Simulation summary

We ran PBE0@PBE on a (10-10) film of CdTe (about 12 Å thick) and found that its electron affinity is 3.63 eV.
When a free-standing 2D crystal of ordered Mg0.5Zn0.5Cl2 is calculated with DFT-PBE, the theoretical widest gap near the Fermi level is 4.514 eV and the theoretical gap between filled and empty levels is 4.514 eV.